Computed values

## tetragonal MoNi₄ReTi₆ [I4/mmm, No. 139]
r2SCAN+rVV10 results
atomic volume: 13.9 Å³ per atom

## MoW3 [Immm]
r2SCAN results
volumetric mass density: 16.96 g/cm³
mean NN distance: 2.740 Å
unit-cell parameter a: 3.163 Å
length of lattice vector b: 4.475 Å
lattice parameter c: 8.953 Å
Mo-site bond length averaged over the 8 nearest neighbours: 2.740 Å